When Sr2CuInO3S [P4/nmm] is calculated with hybrid DFT (HSE06), the formation enthalpy is -1.9 eV/atom. We ran r²SCAN+U on Pr4Co2O9 [P2] and found that its average volume per atom is 13 Å³/atom. We ran DFT (r2SCAN) on AgScTe2 [P-421m] and found that its formation enthalpy is -0.9 eV/atom. When LiLaO2 [I41/amd] is calculated with r²SCAN+rVV10, the average volume per atom is 16 Å³/atom. When Gd2OS2 [P21/c] is calculated with DFT (PBE), the formation enthalpy is -2.6 eV/atom. We ran DFT (r2SCAN) on InAlN2 [I-42d] and found that its net spin moment is 0.0 μ_B/atom. We ran r²SCAN+U on NaCuNiF6 [P42nm] and found that its net spin moment is 0.0 μ_B/atom. When Rb2PbF6 [P-3m1] is calculated with DFT (r2SCAN), the average volume per atom is 17 Å³/atom. We ran DFT (r2SCAN) on Be4BN [I41/amd] and found that its net spin moment is 0.0 μ_B/atom. When RbSrThF7 [P21/m] is calculated with DFT (r2SCAN), the mass per unit volume is 5.31 g cm⁻³ and the atomisation energy per atom is 5.56 eV/atom. When NaCoF4 [P21/c] is calculated with r²SCAN+U, the mass per unit volume is 3.50 g cm⁻³ and the energy above the convex hull of competing phases is -28 meV/atom. When KGa3 [I-4m2] is calculated with DFT (r2SCAN), the calculated VBM–CBM gap is 0.4 eV.